With HSE06-D3//r2SCAN+rVV10, we obtain for acetic acid adsorbed on bare α-quartz SiO2(0001), closed by siloxane bridges (coverage 0.70 per nm², intact) (remark: not checked against measurements) a binding energy to the surface (negative if bound) of -0.35 eV. With RPA+rSE@PBEsol//r2SCAN+rVV10, we obtain for InMe3 adsorbed on Si(100)-(2×1), with one OH and one H on each dimer, and every OH on the same side of the row (not dissociated, surface concentration 0.85E14 cm-2) (remark: not checked against measurements) a binding energy to the surface (negative if bound) of -0.90 eV. With rev-vdW-DF2, we obtain for adsorption structure of CH3F on unterminated cubic TaN(100), distorted (not dissociated, surface concentration 0.65E14 cm-2) (remark: the same calculation in r2SCAN+rVV10 missed its lab check; the thin slab distorts; the surface is metastable, as it has a lower form; at best metastable, as a reacted form is lower in r2SCAN+rVV10) a binding energy to the surface (negative if bound) of -0.50 eV. Calculations on NH3(ads) on CH2CHCH2-precovered Mo(110) with a CH2CHCH2 areal density of 1.8 × 10^14 cm⁻² (simulation cell of 1.12 nm² in the surface plane) with optB88-vdW//rev-vdW-DF2 (remark: the same calculation in rev-vdW-DF2 missed its lab check on clean surfaces) yield a ΔE_ads (negative for stable adsorption) of -0.98 eV and a ΔE_ads relative to the clean surface (positive = weaker adsorption) of 0.14 eV. With r2SCAN+rVV10, we obtain for benzaldehyde adsorbed on amorphous HfO2 with 6.7 OH per nm² (not dissociated, surface concentration 0.84E14 cm-2) (remark: not checked against measurements; one small patch, and a learned potential made the glass) a binding energy to the surface (negative if bound) of -1.41 eV. With r2SCAN+rVV10, we obtain for SiH3(NMe2) adsorbed on bare β-Si3N4(0001) (coverage 0.67 per nm², intact) (remark: not checked against measurements; the surface is metastable, as it has a lower form; at best metastable, as a reacted form is lower in r2SCAN+rVV10) a binding energy to the surface (negative if bound) of -2.26 eV. Calculations on H2Se on an isolated monolayer of MoS2 (not dissociated, surface concentration 0.72E14 cm-2) with HSE06-D3//r2SCAN+rVV10 (remark: not checked against measurements) yield a binding energy to the surface (negative if bound) of -0.31 eV. With optB88-vdW//rev-vdW-DF2, we obtain for Si2Cl6 on the mixed nickel/silicon-terminated NiSi (111) surface (remark: the same calculation in rev-vdW-DF2 missed its lab check) a ΔE_ads (negative for stable adsorption) of -0.71 eV and a formation energy referenced to gas-phase HCl, SiH4 and H2 of -5.62 eV. With ωB97M-V//r2SCAN+rVV10, we obtain for hexafluorobutadiene adsorbed on bare β-Ga2O3(010) (not dissociated, surface concentration 0.73E14 cm-2) (remark: not checked against measurements; the surface is metastable, as it has a lower form; at best metastable, as a reacted form is lower in r2SCAN+rVV10; a bond of the surface opens) a binding energy to the surface (negative if bound) of -3.11 eV. Calculations on WOCl4 on θ = 0.25 ML O (hcp hollows, 2×2) on Ru(0001) (not dissociated, surface concentration 0.99E14 cm-2) with vdW-DF2 (remark: not checked against measurements; at best metastable, as a reacted form is lower in r2SCAN+rVV10) yield a binding energy to the surface (negative if bound) of -1.69 eV. With optB88-vdW//rev-vdW-DF2, we obtain for AlH2I on the mixed aluminum/rhodium-terminated RhAl (110) surface (remark: the same calculation in rev-vdW-DF2 missed its lab check; a bond is so stretched that an adsorbate may be little more than its pieces; some starts fell apart, so it may be short-lived) a ΔE_ads (negative for stable adsorption) of -3.03 eV and an E_form (ref. Al(s), HI(g), H2(g)) of -3.27 eV. Calculations on H2S/Cu2O(111), clean surface (not dissociated, surface concentration 0.81E14 cm-2) with RPA+rSE@PBEsol//r2SCAN+rVV10 (remark: distant slab atoms move, so it may depend on the cell's size; the surface is metastable, as it has a lower form) yield a binding energy to the surface (negative if bound) of -1.52 eV. With r2SCAN+rVV10 in VASP, we obtain for AlMe2Cl adsorbed on the bare TiC(100) surface (not dissociated, surface concentration 0.82E14 cm-2) (remark: this method missed its lab check; counts from the monomer, though the vapour can be largely dimers) a binding energy to the surface (negative if bound) of -2.11 eV. With RPBE-D3//r2SCAN+rVV10, we obtain for HCOOH on AlN(0001), top Al atoms three-quarters NH2-terminated and one-quarter NH3-terminated (not dissociated, surface concentration 1.00E14 cm-2) (remark: not checked against measurements; the slab has an unscreened polarization field; at best metastable, as a reacted form is lower in r2SCAN+rVV10) a binding energy to the surface (negative if bound) of -0.57 eV. With ωB97M-V//r2SCAN+rVV10, we obtain for SiH2(NHtBu)2 adsorbed on hydroxylated α-Al2O3(0001), with 15.3 bridging OH per nm² (not dissociated, surface concentration 0.73E14 cm-2) (remark: not checked against measurements) a binding energy to the surface (negative if bound) of -1.06 eV. Calculations on BH2N(C(CH3)(NCH3))(CH3)(ad) on the rhodium (111) crystal face with RPBE//rev-vdW-DF2 (remark: the same calculation in rev-vdW-DF2 missed its lab check) yield a ΔE_ads (negative for stable adsorption) of -0.95 eV and an E_f (vs. BH3(g), NH3(g), CH4(g), H2(g)) of 3.10 eV.